Calculated properties

Task: estimate the Boltzmann equation in PET-MAD, on a structure that the potential relaxed and DFT didn't result for rhombohedral lanthanum aluminate (R-3c) (temperature: 600).
Answer: directionally averaged lattice contribution to the thermal conductivity at 600 K (MLFF + BTE) 6.42 W/(m·K), largest eigenvalue of the κl tensor at 600 K (MLIP + BTE) 6.90 W/(m·K), Boltzmann-transport lattice thermal conductivity κl along the poorest-conducting direction at 600 K from a machine-learned force field 6.18 W/(m·K), MLIP-based Boltzmann-transport lattice thermal conductivity anisotropy (highest/lowest direction) at 600 K 1.12, isotopically pure mean κL at 600 K (MLIP, BTE) 6.43 W/(m·K) and average fractional linewidth Γ/ω at T = 600 K from the phonon BTE with an ML potential 4.60 %

Q: What does Boltzmann equation in PET-OMat, on a structure that the potential relaxed and DFT didn't give for tristrontium uranate (R-3) (temperature: 600)?
A: The directionally averaged lattice contribution to the thermal conductivity at 600 K (MLFF + BTE) is 2.52 W/(m·K), the largest eigenvalue of the κl tensor at 600 K (MLIP + BTE) is 2.62 W/(m·K), the Boltzmann-transport lattice thermal conductivity κl along the poorest-conducting direction at 600 K from a machine-learned force field is 2.33 W/(m·K), the MLIP-based Boltzmann-transport lattice thermal conductivity anisotropy (highest/lowest direction) at 600 K is 1.13, the isotopically pure mean κL at 600 K (MLIP, BTE) is 2.52 W/(m·K) and the average fractional linewidth Γ/ω at T = 600 K from the phonon BTE with an ML potential is 5.60 %.